Computed values

an isolated pair of neutral Ne and Sc atoms, lowest electronic state found, spin-unrestricted by scalar-relativistic r²SCAN -> N↑ − N↓ at 1.6 Å separation 1, N↑ − N↓ at 1.8 Å separation 1
Na–Mg pair (neutral atoms, isolated), lowest-energy spin-unrestricted solution found by scalar-relativistic PBE0 (remark: unlike r2SCAN's) -> N↑ − N↓ at 0.6 Å separation 1
an isolated pair of neutral S and Tc atoms, lowest electronic state found, spin-unrestricted by scalar-relativistic LDA (remark: unlike r2SCAN's) -> N↑ − N↓ at 0.4 Å separation 1, N↑ − N↓ at 0.45 Å separation 1, N↑ − N↓ at 0.9 Å separation 1, N↑ − N↓ at 1.6 Å separation 1
an isolated pair of neutral P and Ru atoms, lowest electronic state found, spin-unrestricted by scalar-relativistic r²SCAN -> N↑ − N↓ at 0.2 Å separation 1, N↑ − N↓ at 0.25 Å separation 1, N↑ − N↓ at 0.3 Å separation 1, N↑ − N↓ at 0.35 Å separation 3, N↑ − N↓ at 0.4 Å separation 3, N↑ − N↓ at 0.45 Å separation 3
Na–Te pair (neutral atoms, isolated), lowest-energy spin-unrestricted solution found by scalar-relativistic Hartree-Fock (remark: unlike r2SCAN's) -> N↑ − N↓ at 0.3 Å separation 1
an isolated pair of neutral Xe and Ba atoms, lowest electronic state found, spin-unrestricted by scalar-relativistic r²SCAN (remark: spin-contaminated, so the true ground state's may differ) -> N↑ − N↓ at 0.8 Å separation 0.00
H–Na pair (neutral atoms, isolated), lowest-energy spin-unrestricted solution found by scalar-relativistic r²SCAN -> N↑ − N↓ at 0.6 Å separation 0.00, N↑ − N↓ at 0.7 Å separation 0.00, N↑ − N↓ at 0.8 Å separation 0.00, N↑ − N↓ at 0.9 Å separation 0.00, N↑ − N↓ at 1 Å separation 0.00, N↑ − N↓ at 1.1 Å separation 0.00
an isolated pair of neutral Ca and Ag atoms, lowest electronic state found, spin-unrestricted by scalar-relativistic Hartree-Fock (remark: unlike r2SCAN's) -> N↑ − N↓ at 0.45 Å separation 3
a free neutral V atom, lowest spin-unrestricted state found by scalar-relativistic r²SCAN (remark: r2SCAN's free V atom has a configuration that isn't the lowest in CCSD(T)) -> net number of unpaired spins 5, highest occupied orbital energy -2.80 eV
an isolated pair of neutral Si and Ta atoms, lowest electronic state found, spin-unrestricted by scalar-relativistic r²SCAN -> N↑ − N↓ at 0.6 Å separation 1, N↑ − N↓ at 0.7 Å separation 1, N↑ − N↓ at 0.8 Å separation 1, N↑ − N↓ at 0.9 Å separation 1, N↑ − N↓ at 1 Å separation 3, N↑ − N↓ at 1.1 Å separation 3
O–P pair (neutral atoms, isolated), lowest-energy spin-unrestricted solution found by scalar-relativistic LDA (remark: unlike r2SCAN's) -> N↑ − N↓ at 0.125 Å separation 1
B–Mo pair (neutral atoms, isolated), lowest-energy spin-unrestricted solution found by scalar-relativistic r²SCAN -> N↑ − N↓ at 0.125 Å separation 1, N↑ − N↓ at 0.15 Å separation 1, N↑ − N↓ at 0.2 Å separation 1, N↑ − N↓ at 0.25 Å separation 1, N↑ − N↓ at 0.3 Å separation 1, N↑ − N↓ at 0.35 Å separation 1